First-principles data

[transition-state theory on rev-vdW-DF2//r2SCAN+rVV10] Ru(0001) (clean surface), reaction [C4H9S]* + CoCp(CO)2 → C5H5* + [C4H9S]Co(CO)2 (CoCp(CO)2 = dicarbonyl(cyclopentadienyl)cobalt) at a full inhibitor layer of butanethiol (bound by BuSH → C4H9S* + ½ H2; 5.7 per nm²), cell footprint 1.57 nm², gas pressure set to 10 Pa (remark: not checked against measurements; a higher saddle may lie on the way; an inhibitor lifts off the surface, over an unknown barrier; from a constrained structure, not a true saddle; includes a rearrangement of the surface; other bonds change too; the products lie above the transition state; the top may be a constrained point on the way into the layer; with estimated vibrations): activation energy of the reaction from the adsorbed state, from the local Arrhenius slope at 250 °C = 2.28 eV, log10 of the first-order rate constant for reaction of the adsorbed species, in s⁻¹, at 250 °C = -10.4, log10 of the reaction probability at 250 °C = -28.6
[transition-state theory on optB88-vdW//r2SCAN+rVV10] Cu(111) (clean surface), reaction RuCp2 → C10H9Ru* + H* (by C-H scission; RuCp2 = bis(cyclopentadienyl)ruthenium) at a full inhibitor layer of butanethiol (bound by BuSH → C4H9S* + ½ H2; 6.1 per nm²), less one molecule per cell,, cell footprint 1.48 nm², gas pressure set to 10 Pa (remark: not checked against measurements; with estimated vibrations): activation energy of the reaction from the adsorbed state, from the local Arrhenius slope at 250 °C = 2.33 eV, log10 of the first-order rate constant for reaction of the adsorbed species, in s⁻¹, at 250 °C = -9.7, log10 of the backward rate constant (s⁻¹) at 250 °C = 8.5, log10 of the reaction probability at 250 °C = -22.5
[transition-state theory on ωB97M-V//r2SCAN+rVV10] methylated amorphous SiO2 (a model of SiOCH), with 2.8 Si-CH3 and 1.4 OH per nm², reaction O-H* + Si2Cl6 → O-Si(SiCl3)Cl2* + HCl, 1.45 nm² cell, gas at 10 Pa (remark: r2SCAN+rVV10 missed its lab check on sticking probabilities; one patch of a glass that a learned potential made; the slab may have a lower form): activation energy of the reaction from the adsorbed state, from the local Arrhenius slope at 250 °C = 0.83 eV, log10 of the first-order rate constant for reaction of the adsorbed species, in s⁻¹, at 250 °C = 3.0, log10 of the backward rate constant (s⁻¹) at 250 °C = 0.0, log10 of the reaction probability at 250 °C = -9.1
[transition-state theory on optB88-vdW//r2SCAN+rVV10] amorphous Si3N4 surface with 4.3 NH2 nm⁻² and 4.3 NH nm⁻², reaction N-H* + MoO2Cl2 → N-MoO2Cl* + HCl at a full inhibitor layer of butyltrihydroxysilane (bound by Si(nBu)(OH)3 + NH2* → SiC4H11O3* + NH3; 3.4 per nm²), less one molecule per cell,, cell footprint 1.16 nm², gas pressure set to 10 Pa (remark: not checked against measurements; an unconfirmed saddle; its edge-sharing tetrahedra may be unusually reactive; one patch of a glass that a learned potential made; the reference layer relaxed to a lower form; the slab has a lower form; with estimated vibrations): activation energy of the reaction from the adsorbed state, from the local Arrhenius slope at 400 °C = 0.34 eV, log10 of the first-order rate constant for reaction of the adsorbed species, in s⁻¹, at 400 °C = 10.7, log10 of the reaction probability at 400 °C = -1.3
[transition-state theory on r2SCAN+rVV10] bare Mo(110), reaction [C4H7O]* + Mo(CO)6 → [C4H7O]Mo(CO)5* + CO at a full inhibitor layer of butanal (bound by butanal → C4H7O* + ½ H2; 5.9 per nm²), 1.54 nm² cell, gas at 10 Pa (remark: not checked against measurements; from a constrained structure, not a true saddle; with estimated vibrations): activation energy of the reaction from the adsorbed state, from the local Arrhenius slope at 250 °C = 4.09 eV, lg(A/s⁻¹) for the forward reaction of the adsorbed reactant, T = 250 °C = 9.0, log10 of the first-order rate constant for reaction of the adsorbed species, in s⁻¹, at 250 °C = -30.5, log10 of the reaction probability at 250 °C = -43.1
[transition-state theory on r2SCAN+rVV10] clean TiN (100) facet, reaction Mo(C6H6)2 → C12H11Mo* + H* (by C-H scission, on the surface's metal atoms) at a full inhibitor layer of aniline (bound by aniline → C6H6N* + ½ H2; 4.5 per nm²), less one molecule per cell,, cell footprint 1.78 nm², gas pressure set to 10 Pa (remark: not checked against measurements; other bonds change too; with estimated vibrations): activation energy of the reaction from the adsorbed state, from the local Arrhenius slope at 250 °C = 1.02 eV, lg(A/s⁻¹) for the forward reaction of the adsorbed reactant, T = 250 °C = 12.7, log10 of the first-order rate constant for reaction of the adsorbed species, in s⁻¹, at 250 °C = 2.9
[transition-state theory on optB88-vdW//r2SCAN+rVV10] a-TiO2 slab with 4.1 surface OH per nm², reaction C5H13O3Si* + H2O → C5H14O3Si + OH* at a full inhibitor layer of trimethoxy(propyl)silane (bound by Si(nPr)(OMe)3 + H* → SiC5H13O2* + CH4O; 2.0 per nm²), cell footprint 1.46 nm², gas pressure set to 10 Pa (remark: r2SCAN+rVV10 missed its lab check on layers' densities and losses; one patch of a glass that a learned potential made; the reference surface relaxed to a lower form; with estimated vibrations): activation energy of the reaction from the adsorbed state, from the local Arrhenius slope at 250 °C = 1.17 eV, log10 of the first-order rate constant for reaction of the adsorbed species, in s⁻¹, at 250 °C = 1.4, log10 of the backward rate constant (s⁻¹) at 250 °C = 10.7, Arrhenius-form activation energy for release of the gaseous product from the surface at 250 °C = 1.29 eV, log10 of the desorption rate constant of the gaseous product in s⁻¹ at 250 °C = 7.1, log10 of the reaction probability at 250 °C = -11.4
[transition-state theory on rev-vdW-DF2//r2SCAN+rVV10] amorphous WO3 with 4.1 OH per nm² (a model of tungsten's native oxide), reaction EtOH → OEt* + H* (by O-H scission; EtOH = ethanol), 1.46 nm² cell, gas at 10 Pa (remark: this method missed its lab check on sticking probabilities; one patch of a glass that a learned potential made; with estimated vibrations): activation energy of the reaction from the adsorbed state, from the local Arrhenius slope at 250 °C = 0.99 eV, log10 of the first-order rate constant for reaction of the adsorbed species, in s⁻¹, at 250 °C = 4.0, log10 of the backward rate constant (s⁻¹) at 250 °C = 5.7, log10(forward TOF / s⁻¹) at 250 °C, without the back reaction = -1.9
[transition-state theory on r2SCAN+rVV10] W(110) (clean surface), reaction MoCp2H2 → MoH(C5H5)2* + H* (MoCp2H2 = bis(cyclopentadienyl)dihydridomolybdenum) at a full inhibitor layer of (dimethylamino)trimethylsilane (bound by SiMe3(NMe2) → SiC5H14N* + ½ H2; 2.0 per nm²), less one molecule per cell,, cell footprint 1.48 nm², gas pressure set to 10 Pa (remark: not checked against measurements; from a constrained structure, not a true saddle; with estimated vibrations): activation energy of the reaction from the adsorbed state, from the local Arrhenius slope at 250 °C = 0.34 eV, lg(A/s⁻¹) for the forward reaction of the adsorbed reactant, T = 250 °C = 13.1, log10 of the first-order rate constant for reaction of the adsorbed species, in s⁻¹, at 250 °C = 9.8, log10 of the backward rate constant (s⁻¹) at 250 °C = 13.0, log10 of the reaction probability at 250 °C = 0.0
[transition-state theory on optB88-vdW//r2SCAN+rVV10] a-HfO2 slab with 6.7 surface OH per nm², reaction O-H* + Ru(C6H6)(chd) → O-Ru(C6H6)(chd·H)* (Ru(C6H6)(chd) = (benzene)(1,3-cyclohexadiene)ruthenium), cell footprint 1.19 nm², gas pressure set to 10 Pa (remark: r2SCAN+rVV10 missed its lab check on sticking probabilities; a lower path may exist; one patch of a glass that a learned potential made): activation energy of the reaction from the adsorbed state, from the local Arrhenius slope at 250 °C = 1.15 eV, log10 of the first-order rate constant for reaction of the adsorbed species, in s⁻¹, at 250 °C = 0.4, log10 of the backward rate constant (s⁻¹) at 250 °C = 6.7, log10(forward TOF / s⁻¹) at 250 °C, without the back reaction = -1.3
[transition-state theory on rev-vdW-DF2//r2SCAN+rVV10] amorphous Al2O3 with 7.2 OH per nm², reaction O-H* + MoO2Cl2 → O-MoO2Cl* + HCl at a full inhibitor layer of HCOOH (bound by HCOOH + OH* → CHO2* + H2O; 4.5 per nm²), less one molecule per cell,, 1.11 nm² cell, gas at 10 Pa (remark: not checked against measurements; an unconfirmed saddle; one patch of a glass that a learned potential made; the slab has a lower form; with estimated vibrations): activation energy of the reaction from the adsorbed state, from the local Arrhenius slope at 400 °C = 1.20 eV, log10 of the first-order rate constant for reaction of the adsorbed species, in s⁻¹, at 400 °C = 4.3, log10 of the backward rate constant (s⁻¹) at 400 °C = 9.7, log10 of the reaction probability at 400 °C = -8.6
[transition-state theory on HSE06-D3(BJ)//r2SCAN+rVV10] a-MoO3 surface (4.1 OH nm⁻²) representing the native oxide of molybdenum, reaction O-H* + SiMe3(NMe2) → O-SiMe3* + HNMe2 (SiMe3(NMe2) = (dimethylamino)trimethylsilane), cell footprint 1.46 nm², gas pressure set to 10 Pa (remark: r2SCAN+rVV10 missed its lab check on sticking probabilities; a lower, reacted state exists; an electron probably moves on adsorption; from a constrained structure, not a true saddle; one patch of a glass that a learned potential made; the adsorbed molecule is an ion; with estimated vibrations): activation energy of the reaction from the adsorbed state, from the local Arrhenius slope at 250 °C = 0.37 eV, log10 of the first-order rate constant for reaction of the adsorbed species, in s⁻¹, at 250 °C = 7.1
[transition-state theory on ωB97M-V//r2SCAN+rVV10] 2×1-reconstructed Si(100) with both atoms of each dimer terminated by one Cl apiece, reaction Cl* + Ge2H6 → H* + GeH2(GeH3)Cl, cell footprint 1.18 nm², gas pressure set to 10 Pa (remark: r2SCAN+rVV10 missed its lab check on sticking probabilities): activation energy of the reaction from the adsorbed state, from the local Arrhenius slope at 250 °C = 1.49 eV, log10 of the first-order rate constant for reaction of the adsorbed species, in s⁻¹, at 250 °C = -3.0, log10 of the backward rate constant (s⁻¹) at 250 °C = 0.6, log10 of the reaction probability at 250 °C = -16.6
[transition-state theory on r2SCAN+rVV10] Cu native-oxide surrogate, Cu2O(100) with 5.6 bridging OH per square nanometer, reaction Ru(tmm)(CO)3 → Ru(tmm)(CO)2* + CO (Ru(tmm)(CO)3 = tricarbonyl(trimethylenemethane)ruthenium) at a full inhibitor layer of butanethiol (bound by BuSH + OH* → C4H9S* + H2O; 5.6 per nm²), less one molecule per cell,, cell footprint 1.43 nm², gas pressure set to 10 Pa (remark: not checked against measurements; from a constrained structure, not a true saddle; with estimated vibrations): activation energy of the reaction from the adsorbed state, from the local Arrhenius slope at 250 °C = 3.75 eV, lg(A/s⁻¹) for the forward reaction of the adsorbed reactant, T = 250 °C = 12.4, log10 of the first-order rate constant for reaction of the adsorbed species, in s⁻¹, at 250 °C = -23.8, log10 of the reaction probability at 250 °C = -37.2
[transition-state theory on r2SCAN+rVV10] a-Ta2O5 slab with 4.7 surface OH per nm², reaction [C2H3O2]* + MoO2Cl2 → Cl* + [C2H3O2]MoO2Cl* at a full inhibitor layer of acetic acid (bound by AcOH + OH* → C2H3O2* + H2O; 3.9 per nm²), cell footprint 1.27 nm², gas pressure set to 10 Pa (remark: not checked against measurements; a lower path may exist; from a constrained structure, not a true saddle; one patch of a glass that a learned potential made; the reference layer relaxed to a lower form; the slab has a lower form; the top may be a constrained point on the way into the layer; with estimated vibrations): activation energy of the reaction from the adsorbed state, from the local Arrhenius slope at 400 °C = 0.75 eV, lg(A/s⁻¹) for the forward reaction of the adsorbed reactant, T = 400 °C = 13.6, log10 of the first-order rate constant for reaction of the adsorbed species, in s⁻¹, at 400 °C = 8.0, log10(forward TOF / s⁻¹) at 400 °C, without the back reaction = 3.3